Compound & Space group & Case & Functional & Remark & Result \\
\hline
MnGeSe$_{4}$ & P2/m, No. 10 & - & PET-OMat-S (machine-learned potential) & doubtful: it includes the strain energy of another functional's geometry & ΔH$_{f}$ -0.33 eV/atom \\
SnPbSeTe & C2, No. 5 & - & DFT (r2SCAN) & - & ΔH$_{f}$ -0.44 eV/atom \\
Sr$_{2}$Ni$_{9}$Ga & Cmmm, No. 65 & Sn substituting for Ga (Sn$_{Ga}$), 1 in 4 & DFT (PBEsol) & - & substitution energy E$_{sub}$ 0.28 eV \\
In2Ga2BAs5 & I-4m2 & C substituting for B, 1 in 5 & DFT (PBEsol) & doubtful & substitution energy E$_{sub}$ 2.59 eV \\
CdIn$_{5}$Al$_{6}$N$_{12}$ & Amm2, No. 38 & close pair & DFT (r2SCAN) & - & lattice parameter a 10.23 Å; b 13.04 Å; cell length c 9.205 Å; shortest Cd···Cd pair distance d$_{min}$ 3.188 Å \\
Li$_{2}$CaAg$_{2}$P$_{2}$ (10$\bar{1}$1) & R$\bar{3}$m, No. 166 & 10.9 Å film & r2SCAN+SOC & - & conduction band minimum below the vacuum level 3.07 eV \\
NbRu$_{3}$Ni$_{2}$Al$_{4}$ & Amm2, No. 38 & - & SevenNet-0 (machine-learned potential) & - & volume per atom 13.6 Å³/atom \\
dicadmium stannate & Pbam, No. 55 & Pb substituting for Cd (Pb$_{Cd}$), 1 in 8 & DFT (r2SCAN) & - & substitution energy E$_{sub}$ 0.75 eV \\
Sc$_{4}$SiSe$_{3}$ (100) & I4/mmm, No. 139 & 8.1 Å film & DFT (r2SCAN) & doubtful & density of states within about 0.2 eV of the Fermi energy 0.382 states/eV per atom \\
SrLaRu2Ge2 & P4mm & neutral Ru vacancy, 24-atom cell & r2SCAN+SOC & - & density of states within about 0.4 eV of the Fermi energy 0.642 states/eV per atom \\
Nb$_{2}$Co$_{3}$Al (10$\bar{1}$0) & P6$_{3}$/mmc, No. 194 & 8.4 Å film & HSEsol & - & density of states within about 0.2 eV of the Fermi energy 0.620 states/eV per atom \\
Zn$_{4}$S$_{2}$SeTe & P$\bar{4}$m2, No. 115 & O substituting for S (O$_{S}$), 1 in 8 & DFT (r2SCAN) & - & substitution energy E$_{sub}$ -0.25 eV \\